DFT results

## (V_S + Cl) near the interface of monolayer WS2 with an overlying amorphous HfO2 film, defect depth 1.5 Å from interface 1, host monolayer WS2
r2SCAN+rVV10 results
remark: one site in one model; a metastable level in HSE06; includes a wider rearrangement of the stack; its depth differs with its charge; the same calculation in HSE06 missed its lab check
transition level above valence band of monolayer WS2 (0/-1): 0.85 eV

## amorphous In-Ga oxide (In:Ga = 1:1), O atom (bonded to 2 In and 1 Ga at 1.80 to 2.21 Å), defect-free, quenched sample 8
LAK on r2SCAN geometries results
remark: such values missed their lab check; a learned potential made the glass; the sign means little, as η is near 1
quadrupole coupling C_Q of ¹⁷O: 4.11 MHz

## Si dangling bond with back-bonds to two Si and one Ge near the interface between the HfO2/SiO2 bilayer and Si0.5Ge0.5(001) pseudomorphic to Si, 0.6 Å into the Si0.5Ge0.5 from interface 4, the lower (001) face of Si0.5Ge0.5 against SiO2, total charge +1, reaction: Si-H + H on an anion → bare Si + H2
HISS + transition-state theory with a kT/h prefactor results
remark: one path at one site in one model; the same calculation in HSE06 missed its lab check
log10 of the zero-point-corrected reverse rate per second (at 125 °C): 8.6
log10 of the zero-point-corrected reverse rate per second (at 400 °C): 10.6

## perovskite CaTiO3:Na,Nb (1 Na_Ca + 1 Nb_Ti per 8 f.u.), SG P1, 1 SQS cell, unstressed, pc axes a ≤ b ≤ c
DFT-LDA results
remark: not checked against measurements; the perovskite cell's tilts and polarity may come from its cation order
mean bond angle at the anions that join octahedra: 153.0 degrees
largest deviation of a cell angle from 90°: 1.2 degrees

## Ga2O3 in the amorphous phase, Ga atom (neighbours O at 1.78, 1.79 and 1.94 Å; nearest metal Ga at 2.70 Å; 1.83 Å from the defect) with the most spin in its sphere at an O vacancy with one H 2.1 Å away (charge 0; as H on metal; the missing O was bonded to 3 Ga; the metals nearest to the vacant site are Ga at 1.1 Å, Ga at 1.8 Å, Ga at 3.0 Å, Ga at 3.5 Å and Ga at 3.7 Å)
HSE06 on r2SCAN geometries results
remark: a learned potential made the glass; this form is never the stable one in HSE06
net s spin on the atom (in its PAW sphere): 0.055 electrons
net p spin on the atom (in its PAW sphere): 0.089 electrons
net d spin on the atom (in its PAW sphere): 0.022 electrons

## near-interface Si vacancy in SiO2/Si0.5Ge0.5(001) with the Si0.5Ge0.5 strained to match Si, 0.9 Å into the Si0.5Ge0.5 from interface 1, at a site bonded to 1 Ge + 2 O + 1 Si
HISS results
remark: one site in one model; one charge is only metastable; the defect moves or rebonds away from this site; the same calculation in HSE06 missed its lab check
transition level above valence band of Si0.5Ge0.5 (-1/-2): 2.21 eV

## uncovered (0001) face of cobalt, C atom (bonded to 3 H and C) of intact adsorbed Pt(MeCp)Me3, adsorption density 1.19 nm⁻²
PBEsol ΔSCF on r2SCAN+rVV10 geometries results
remark: its lab check passed, but had no case like this; at best metastable, as a reacted form is lower
core-level C 1s binding energy (from the Fermi level, calibrated to one measured line): 285.04 eV

## amorphous In-Ga-Zn oxide (In:Ga:Zn = 1:1:2), O atom (bonded to 2 Ga and 1 Zn; 3.07 Å from the defect) (the higher in coupling of 2 such) at an O vacancy holding one H (charge +1; as H on metal; the missing O was bonded to 2 Ga and 1 Zn; nearest metals Ga at 1.7 Å, Zn at 2.1 Å, Ga at 2.4 Å, Zn at 3.5 Å and Zn at 3.6 Å)
r2SCAN meta-GGA results
remark: such values missed their lab check; a learned potential made the glass
quadrupole coupling C_Q of ¹⁷O: 5.09 MHz
field-gradient asymmetry η: 0.62

## wurtzite AlN (space group P63mc), lithium substitutional on aluminum paired with a scandium substitutional on aluminum, charge -1, spin 1/2, about Cs symmetry, nucleus: Al with 4 N at 1.85 to 1.91 Å, 1.85 Å from the atom with the most spin, mean of 2 alike
PBEsol on HSE06 geometries results
remark: the isotropic part lacks core polarization
isotropic ²⁷Al hyperfine coupling a: -17.2 MHz
axial ²⁷Al hyperfine coupling b (A∥ = a + 2b): 0.76 MHz

## the reaction Al(CH3)2Cl* + CuCl* → Al(CH3)2Cl2* + Cu* on Al/Cu-terminated η2-CuAl(001) (axes b < c < a)
harmonic transition-state theory on r2SCAN+rVV10//rev-vdW-DF2 results
remark: the same calculation in rev-vdW-DF2 missed its lab check on barriers
log10 of the forward rate constant in s⁻¹ (200 °C, per site at unit coverages): 1.0
log10 of the forward rate constant in s⁻¹ (300 °C, per site at unit coverages): 2.9
log10 of the forward rate constant in s⁻¹ (400 °C, per site at unit coverages): 4.2
log10 of the backward rate constant in s⁻¹ (300 °C, per site at unit coverages): 8.3

## hydroxylated MgO(111), with 13.1 bridging OH per nm², band of the O-H stretch of weakly hydrogen-bonded OH bonded to three Mg (2 modes per cell) at the reacting site after the step O-H* + Hf(NMe2)4 → O-Hf(NMe2)3* + HNMe2, 0.9 nm² cell
rev-vdW-DF2 results
remark: such values missed their lab check in r2SCAN+rVV10; the product may have lower forms
harmonic wavenumber (intensity-weighted mean): 3768 cm-1

## CHOH on CO/Mo(110) at a precoverage of 7.1 CO/nm², slab cell with a surface area of 1.12 nm²
r2SCAN+rVV10//rev-vdW-DF2 results
remark: the same calculation in rev-vdW-DF2 missed its lab check on clean surfaces; an adsorbed state may be short-lived
change in adsorption energy from the clean surface (positive if weaker): 0.09 eV

## interstitial oxygen near the interface between HfO2 and Ge(001), 0.5 Å into the Ge from interface 1, the upper (001) face of Ge against HfO2, bonded to 2 Ge at charge +2, bonded to 1 Ge + 1 Hf at charge -2
HISS results
remark: one site in one model; a metastable level in HSE06; the defect moves or rebonds away from this site; its depth differs with its charge; the same calculation in HSE06 missed its lab check
transition level above valence band of Ge (-1/-2): 0.48 eV

## ScAl (space group Pm-3m), Pt in solid solution, chemical potentials bounded by the elemental phases or spontaneous vacancy formation, competing compounds not considered
PBEsol on r2SCAN geometries results
remark: the same calculation in r2SCAN missed its lab check; this route is in doubt
equilibrium activation energy of diffusion by Al vacancies, from its most stable site (Sc-rich): 2.93 eV
equilibrium activation energy of diffusion by Al vacancies, from its most stable site (Al-rich): 4.22 eV

## reaction 2 WOCl4(g) + 3 SiH4(g) → W(s) + WO2Cl2(g) + 3 SiCl2(g) + 6 H2(g)
ωB97M-V with measured sublimation enthalpies results
remark: this method missed its lab check
reaction enthalpy at 298 K: 0.01 eV

## CsCl-type NiAl Σ3 (111)[1-10] symmetric tilt boundary with Ta replacing Al, 1.76 at/nm² of solute
RPBE results
remark: not checked against measurements
segregation energy from the same sort of site in bulk NiAl (negative if bound) (most stable site): -0.59 eV

## 4H-SiC (space group P63mc), interstitial C next to interstitial O, 4H polytype, charge -1, Cs symmetry, local vibrational mode: the highest of 5 found about its light atoms, mainly a stretch of C-C
PBEsol at r2SCAN's lattice results
harmonic wavenumber: 1384 cm-1

## zinc-blende GaAs (space group F-43m), Pt on Ga's site, charge 0, spin 3/2, about Td symmetry, nucleus: Ga with 4 As at 2.45 to 2.46 Å, 6.92 Å from the atom with the most spin, mean of 12 alike
HSE06 hybrid DFT results
remark: the ground state is unsure; the isotropic part lacks core polarization
isotropic ⁶⁹Ga hyperfine coupling a: 1.27 MHz
axial ⁶⁹Ga hyperfine coupling b (A∥ = a + 2b): 0.18 MHz

## wurtzite GaN (space group P63mc), Fe on Ga's site next to Zn on Ga's site, charge 0, spin 2, about C1 symmetry, nucleus: Zn with 4 N at 1.99 to 2.13 Å, part of the defect, 3.19 Å from the atom with the most spin
DD-PBE0 on HSE06 geometries results
remark: the isotropic part lacks core polarization
isotropic ⁶⁷Zn hyperfine coupling a: 5.78 MHz
axial ⁶⁷Zn hyperfine coupling b (A∥ = a + 2b): -0.35 MHz

## CuAl2 (space group I4/mcm), antimony diffusion via vacancies, substitutional on the Al site, paired with an Al vacancy, chemical potentials limited by the elemental phases or spontaneous vacancy formation, competing compounds neglected
r2SCAN meta-GGA results
remark: this method missed its lab check; an upper bound; diffusion in real samples may be far faster
activation energy of diffusion with equilibrium vacancies (Cu-rich): 1.55 eV
activation energy of diffusion with equilibrium vacancies (Al-rich): 1.79 eV

## amorphous In-Zn oxide (In:Zn = 2:1), In atom (bonded to 6 O at 2.07 to 2.45 Å), defect-free, quenched sample 3
LAK on r2SCAN geometries results
remark: such values missed their lab check, which had only other elements; a learned potential made the glass; the sign means little, as η is near 1
quadrupole coupling C_Q of ¹¹⁵In: -203 MHz

## amorphous In-Ga-Zn oxide (In:Ga:Zn = 5:1:6), In atom (bonded to 6 O; 2.97 Å from the defect) at interstitial H (charge +1; as a hydroxyl; nearest metals In at 2.4 Å, Zn at 2.5 Å, In at 2.6 Å, In at 2.7 Å and In at 3.0 Å)
LAK on r2SCAN geometries results
remark: such values missed their lab check, which had only other elements; a learned potential made the glass
quadrupole coupling C_Q of ¹¹⁵In: -137 MHz

## originally adsorbate-free Si(100) with buckled dimer rows in p(2×2) order, with 10.2 N nm⁻² added by adsorption, reaction NH3(g) → N(surface) + 3/2 H2(g), 1.18 nm² slab cell
rev-vdW-DF2//r2SCAN+rVV10 results
remark: r2SCAN+rVV10 missed its lab check on metals; a rebuilt layer, which a real surface needn't reach
mean reaction energy (from zero up to this coverage): -0.54 eV

## C (space group Fd-3m), interstitial N, net spin 0 μB at charge +1 and 1 μB at charge 0
HSE06 hybrid DFT results
remark: such values missed their lab check
emission width at 0 K (electron capture at charge +1): 0.31 eV
emission width at 0 K (hole capture at charge 0): 0.17 eV